Calculated properties

compound  symmetry  case  method  remark  result
monoclinic SnWS2Se2  C2/m  -  DFT (LDA)  -  mean density of states in a window of roughly ±0.2 eV centred on EF 0.437 states/eV per atom
YFe2C2  I4/mmm  on the lattice of LaFe2C2  HISS  -  mean density of states in a window of roughly ±0.2 eV centred on EF 0.232 states/eV per atom
trigonal Ti3S4Te2  P-3m1  -  rev-vdW-DF2  -  mean density of states in a window of roughly ±0.2 eV centred on EF 0.415 states/eV per atom
tetragonal Co2PdGeSi2  P4/mmm  at 3 GPa  PBEsol+SOC  doubtful: the result may owe much to the strain of another method's geometry  mean density of states in a window of roughly ±0.2 eV centred on EF 0.631 states/eV per atom
B2 CoGa  Pm-3m  at 5 GPa  vdW-DF3-opt2  -  mean density of states in a window of roughly ±0.2 eV centred on EF 0.697 states/eV per atom; average Fermi velocity 2.656 10⁵ m/s
Sr2TiBiS6  R-3  -  DFT (r2SCAN)  -  mean density of states in a window of roughly ±0.2 eV centred on EF 0.532 states/eV per atom
tetragonal ZrPt8 intermetallic  I4/mmm  -  v2-sregTM  -  mean density of states in a window of roughly ±0.2 eV centred on EF 0.922 states/eV per atom
monoclinic rhodium manganese selenide Rh2MnSe6  C2/m  -  optPBE-vdW  -  mean density of states in a window of roughly ±0.2 eV centred on EF 0.435 states/eV per atom; spin polarization near the Fermi level -39.89 %; highest spin moment of any atom 1.769 Bohr magnetons
tetragonal CaScPb6 intermetallic  P4/mmm  -  DFT (LDA)  doubtful  mean density of states in a window of roughly ±0.2 eV centred on EF 0.633 states/eV per atom
tetragonal Sr2Pt4AgBi3 intermetallic  P-4m2  -  DFT-PBEsol  -  mean density of states in a window of roughly ±0.2 eV centred on EF 0.459 states/eV per atom
orthorhombic Co2Pt2Ni intermetallic  Imm2  -2.25% biaxial strain in the (001) plane, other dimensions held  DFT (r2SCAN)  -  mean density of states in a window of roughly ±0.2 eV centred on EF 0.873 states/eV per atom; spin polarization near the Fermi level -66.76 %; highest spin moment of any atom 1.980 Bohr magnetons
HfTa2Se4  C2/m  -  BEEF-vdW  -  mean density of states in a window of roughly ±0.2 eV centred on EF 0.561 states/eV per atom
trigonal scandium selenide Sc2Se  P-3m1  -  LAK  -  mean density of states in a window of roughly ±0.2 eV centred on EF 0.910 states/eV per atom
rhombohedral Sc4Pt2AuNi intermetallic  R-3m  at 8 GPa  mBEEF  -  mean density of states in a window of roughly ±0.2 eV centred on EF 0.569 states/eV per atom
tetragonal CoFe3Ni4 intermetallic  P4/mmm  +4.5% shear strain between [100] and [001]  DFT-PBEsol  doubtful  mean density of states in a window of roughly ±0.2 eV centred on EF 0.764 states/eV per atom; spin polarization near the Fermi level -45.59 %; energy difference ΔE with respect to the unstrained lattice 10.02 meV per atom
Sr6In2O  Fm-3m  -0.5% uniaxial strain along [111]  DFT-PBEsol  -  mean density of states in a window of roughly ±0.2 eV centred on EF 1.212 states/eV per atom; energy difference ΔE with respect to the unstrained lattice 0.126 meV per atom; uniaxial normal stress (compression negative) -0.260 GPa
orthorhombic MoIr5 intermetallic  Cmmm  -  BEEF-vdW  -  mean density of states in a window of roughly ±0.2 eV centred on EF 0.754 states/eV per atom
orthorhombic Ti2BN  Cmcm  -  DFT-PBEsol  -  mean density of states in a window of roughly ±0.2 eV centred on EF 0.362 states/eV per atom
cubic ZrCo3 intermetallic  Pm-3m  on the lattice of ZrIr3  AM05  -  mean density of states in a window of roughly ±0.2 eV centred on EF 1.417 states/eV per atom; average Fermi velocity 2.031 10⁵ m/s; spin polarization near the Fermi level -91.99 %; highest spin moment of any atom 1.102 Bohr magnetons
anti-CdI2-type dititanium monoxide  -  -3% uniaxial strain along [1-100]  DFT (LDA)  -  mean density of states in a window of roughly ±0.2 eV centred on EF 0.372 states/eV per atom; average Fermi velocity 3.658 10⁵ m/s
NbS  P-6m2  +2.25% biaxial strain in the (0001) plane  WC  -  mean density of states in a window of roughly ±0.2 eV centred on EF 0.671 states/eV per atom; average Fermi velocity 5.250 10⁵ m/s
hexagonal yttrium cobalt germanide YCoGe  P63/mmc  on the lattice of UCoGe  DFT-PBEsol  -  mean density of states in a window of roughly ±0.2 eV centred on EF 0.622 states/eV per atom; highest spin moment of any atom 0.000 Bohr magnetons
tetragonal Ca5Pb4Al intermetallic  P4/mmm  -  WC  -  mean density of states in a window of roughly ±0.2 eV centred on EF 0.415 states/eV per atom
tetragonal SrCa4Ag5 intermetallic  P4/mmm  -0.5% biaxial strain in the (001) plane  hybrid DFT (HSE06)  -  mean density of states in a window of roughly ±0.2 eV centred on EF 0.609 states/eV per atom